N at the (11-22)[1-100] symmetric tilt boundary in hexagonal close-packed Ru, interstitial solute, 1.06×10¹⁴ atoms/cm² by r2SCAN meta-GGA => shortest N-Ru distance 1.90 Å, Bader charge of the N solute -1.07 e, expansion normal to the boundary, relative to the clean one 0.05 Å